{"compound": "Fe3Ni5Pt4", "space_group": "Amm2, no. 38", "system": "(010) plane strained biaxially by +4.5%, remaining dimensions unchanged", "method": "DFT (PBEsol)", "average distance from each atom to its closest neighbor [Å]": 2.573, "minimum distance from Ni to its nearest neighbors [Å]": 2.542, "largest Ni–ligand distance in the first coordination shell [Å]": 2.891}
{"compound": "PtRu", "space_group": "P4/mmm, no. 123", "system": "at the lattice parameters of FeRu", "method": "DFT (PBEsol)", "average distance from each atom to its closest neighbor [Å]": 2.539, "average Pt-site bond length (12 nearest neighbors) [Å]": 2.549}